Calculated properties

1. LaHfGe3 (space group P63/mmc), (11-20) surface, 12.8 Å film: r2SCAN+SOC work function Φ 4.2 eV